First-principles data

| Compound | Symmetry | Case | Method | Result |
|---|---|---|---|---|
| Ba2Si3O8 | P2_1/c | (0 0 1) surface, terminated by O over Ba, 2 O, BaSi, O, 2 O, Si, 2 O, Si, Si, 2 O, Si, 2 O, O, BaSi and O | DFT (r2SCAN) | position of filled surface states above the valence band edge 1.98 eV; onset of empty surface states below the bulk CB edge 1.46 eV; tensile surface stress τ averaged over in-plane directions -0.5 N/m |
| Ba8RhPtAu2 intermetallic | P2/m | (0 0 1) surface, terminated by 2 Au over 2 Ba | DFT (r2SCAN) | work function Φ 3.31 eV |